compound	symmetry	system	functional	work function φ [eV]	measured
4H-Ag	P6$_{3}$/mmc	(0001) slab, 7.1 Å film	PBE+rVV10L	4.5	Ag (Fm-3m): work function = 4.26 eV (flagged relatively uncertain, photoemission)
NbC	F$\bar{4}$3m	(110) slab, 6.8 Å film	DFT-LDA	4.0	NbC (Fm-3m): work function = 3.8 eV
Al	-	slab model of the (110) surface, about 7 Å thick, with In for the outermost Al	PW91	3.9	-
TiVO$_{4}$	P$\bar{4}$2$_{1}$m	(100) slab, 6.8 Å film	DFT (PBEsol)	5.4	-
RhCo	P$\bar{6}$m2	(11$\bar{2}$0) slab, 7.9 Å film	vdW-DF-cx	4.2	-
C54 TiSi$_{2}$	Fddd	(010) slab, 8.2 Å film	DFT (PBE)	4.5	TiSi2 (Fddd): work function = 3.95 eV
AuSn$_{4}$	-	slab model of the (001) surface, about 10 Å thick	rev-vdW-DF2	4.3	-
NiSi	-	slab model of the (001) surface, about 11 Å thick, with Pt for the outermost Ni	DFT (PBE)	4.6	-
anti-CdI2-type Ag$_{2}$F	-	(11$\bar{2}$0) slab, 7.4 Å film	revPBE+D3(BJ)	4.2	-
Pt$_{2}$Al$_{3}$	P$\bar{3}$m1	(10$\bar{1}$0) slab, 7.3 Å film	DFT-LDA	4.6	-
SnO2	-	In substituting for Sn in a sheet, 25% In	DFT (PBE)	8.1	-
CaSi$_{2}$	-	slab model of the (11$\bar{2}$0) surface, about 10 Å thick, with La for the outermost Ca	DFT (PBEsol)	3.8	-